compound & case & theory & remark & result \\
\hline
bare monoclinic WO3(001) & ordered monolayer of the phosphonic acid C11H25O3P (R-PO(OH)2 → RPO3H* + H*, R = undecyl, H* on a surface anion), 1.84 molecules per nm², 1 per cell & BEEF-vdW on rev-vdW-DF2 geometries & not checked against measurements; protons moved, so the layer isn't quite the equation's product & SAM formation energy per molecule vs the unfunctionalized surface and gas-phase precursor (negative if exothermic) -2.21 eV \\
bare monoclinic ZrO2(-111) & ordered monolayer of the amine C18H39N (R-NH2 → RNH2*, R = octadecyl), 4.51 molecules per nm², 2 per cell & BEEF-vdW on rev-vdW-DF2 geometries & not checked against measurements & SAM formation energy per molecule vs the unfunctionalized surface and gas-phase precursor (negative if exothermic) -1.61 eV \\
pristine m-HfO$_{2}$($\bar{1}$11) & ordered monolayer of the carboxylic acid C13H26O2 (R-COOH → RCOO* + H*, R = dodecyl, H* on a surface anion), 2.29 × 10¹⁴ molecules/cm², 1 per cell & rev-vdW-DF2 & not checked against measurements & SAM formation energy per molecule vs the unfunctionalized surface and gas-phase precursor (negative if exothermic) -3.39 eV; ΔE$_{rxn}$ per unit area (vs uncoated surface + gas, negative if exothermic) -7.8 eV/nm² \\
bare Co(0001) & ordered monolayer of the phosphonic acid C12H27O3P (R-PO(OH)2 → RPO3* + H2, R = dodecyl), 4.76 molecules per nm², 1 per cell & optB88-vdW on rev-vdW-DF2 geometries & not checked against measurements & SAM formation energy per molecule vs the unfunctionalized surface and gas-phase precursor (negative if exothermic) -2.92 eV \\